First-principles data

Crystal  Space group  Theory  Remark  m_e* [m₀]
NaSr2CsCl6  R3  vdW-DF2  -  0.43
Ba4N2HCl  R-3m  GGA-PBEsol  -  0.72
KIrS2  R3m  GGA-PBEsol  -  0.42
GaScGe2O7  C2  r²SCAN+D3(BJ)  -  0.39
Pb2BiSbSe5  Cm  HISS  -  0.21
CsRbLi2BrCl3  Cm  rSCAN  -  0.44
Cd4TaNbN6  C2  r²SCAN+rVV10  -  0.47
ScAgF4  P4/mmm  rev-vdW-DF2  -  0.62
CdLuAlSe3Te  P1  r²SCAN  -  0.24
Te5Se3O18  R3  r²SCAN+D3(BJ)  -  1.49
RbNaO  F-43m  r²SCAN  -  0.36
MgZnSi2P4  I-4  N12  -  0.35
As2Te5  Fdd2  GGA-PBEsol  doubtful: the gap is so narrow that the bands may be inverted  0.30
SrAlSnH  P3m1  r²SCAN  -  0.28
Sn2SiGeO8  I-4m2  r²SCAN  -  0.25
rhombohedral perovskite potassium niobate  -  GGA-PBEsol  -  0.76